Computed values

Crystal & Space group & Method & Remark & Result & lab value \\
\hline
ordered RbI0.5Br0.5 & R-3m, #166 & hybrid DFT (HSE06) & - & calculated Eg^dir 4.88 eV & - \\
LuOCl & R-3m & hybrid DFT (HSE06) & - & calculated Eg^dir 6.30 eV & - \\
titanium nitride fluoride (TiNF) & Pmmn, #59 & hybrid DFT (HSE06) & - & calculated Eg^dir 1.71 eV & - \\
copper(I) perrhenate (CuReO4) & C2/c, #15 & hybrid DFT (HSE06) & - & calculated Eg^dir 1.30 eV & - \\
RbPaF6 & P-31c, #163 & hybrid DFT (HSE06) & - & calculated Eg^dir 6.91 eV & - \\
LiLaS2 & P3m1, #156 & hybrid DFT (HSE06) & - & calculated Eg^dir 4.03 eV & - \\
Ba2HgO2I2 & C2/m, #12 & hybrid DFT (HSE06) & - & calculated Eg^dir 4.54 eV & - \\
CaSmAlO4 & I4mm & r2SCAN+rVV10 & 4f levels left out & calculated Eg^dir 4.30 eV & - \\
dilithium nickel tetrafluoride (Li2NiF4) & Imma, #74 & DFT (r2SCAN) & - & calculated Eg^dir 3.43 eV & - \\
In2SeS & R3m & hybrid DFT (HSE06) & - & calculated Eg^dir 1.48 eV & - \\
NaBeP & Pnma, #62 & r2SCAN+rVV10 & - & calculated Eg^dir 2.06 eV & - \\
PbLuAuSe3 & Cmcm & hybrid DFT (HSE06) & - & calculated Eg^dir 1.86 eV & - \\
K2PoO3 & Cm, #8 & hybrid DFT (HSE06) & - & calculated Eg^dir 4.56 eV; crystallographic density Dx 4.71 g cm⁻³; decomposition energy ΔEd (compound minus competing phases) 20 meV atom⁻¹ & - \\
Li2Mg3SnTe2 & P3m1 & hybrid DFT (HSE06) & - & calculated Eg^dir 1.53 eV & - \\
Li2Hf3O7 & P2_1/m, #11 & hybrid DFT (HSE06) & - & calculated Eg^dir 6.03 eV; calculated energy gap including spin-orbit interaction 6.03 eV; crystallographic density Dx 7.04 g cm⁻³; decomposition energy ΔEd (compound minus competing phases) 127 meV atom⁻¹ & - \\
K3PrS3 & R3c & hybrid DFT (HSE06) & 4f levels left out & calculated Eg^dir 3.27 eV & - \\
LiPbF3 & Cmcm, #63 & hybrid DFT (HSE06) & - & calculated Eg^dir 5.51 eV & - \\
LiCuNb2S4 & Pmma & r2SCAN+rVV10 & - & calculated Eg^dir 1.16 eV & - \\
Tl2MgO4 & P4122 & hybrid DFT (HSE06) & - & calculated Eg^dir 1.17 eV; crystallographic density Dx 8.74 g cm⁻³ & - \\
Tl3Hf2O4F3 & I4/mmm, #139 & hybrid DFT (HSE06) & - & calculated Eg^dir 3.96 eV & - \\
rocksalt barium sulphide & Fm-3m, #225 & hybrid DFT (HSE06) & - & calculated Eg^dir 3.28 eV & smallest direct gap 3.94 eV (NaCl type, single crystal, 2 K, direct gap at X point) \\
LiLu2SbO6 & P2_1/c, #14 & hybrid DFT (HSE06) & - & calculated Eg^dir 5.84 eV; crystallographic density Dx 8.14 g cm⁻³; decomposition energy ΔEd (compound minus competing phases) 29 meV atom⁻¹ & - \\
NiV2Te2O10 & P-1, #2 & r2SCAN+U & - & calculated Eg^dir 2.32 eV & - \\
Ra3Cd2O3S2 & R3m, #160 & hybrid DFT (HSE06) & - & calculated Eg^dir 2.86 eV & - \\
K4Hg3O4 & P4/mmm, #123 & hybrid DFT (HSE06) & - & calculated Eg^dir 2.34 eV & - \\
BaMnBiH & R-3m & r2SCAN+rVV10 & - & calculated Eg^dir 1.24 eV & - \\
Rb2InGaH4 & Pmma & hybrid DFT (HSE06) & - & calculated Eg^dir 1.01 eV & - \\
CrWMoO6 & P312 & DFT (r2SCAN) & - & calculated Eg^dir 0.66 eV & - \\
TlSbTeSe & Pm, #6 & hybrid DFT (HSE06) & - & calculated Eg^dir 0.74 eV & - \\
rubidium lead trifluoride (RbPbF3) & P2_1/c, #14 & hybrid DFT (HSE06) & - & calculated Eg^dir 5.32 eV & - \\
RbNdS2 & R-3m, #166 & hybrid DFT (HSE06) & 4f levels left out & calculated Eg^dir 3.54 eV & - \\
NaBa2TcH6 & Fm-3m, #225 & hybrid DFT (HSE06) & - & calculated Eg^dir 2.43 eV & - \\